Calculations on β-tin nitride with PBE+D3 (remark: doubtful) yield a hole effective mass (harmonic mean over directions) of 3.147 m0.
Calculations on ilmenite magnesium metastannate (P = 3 GPa) with PBEsol yield a volume of 11.1 Å3/atom.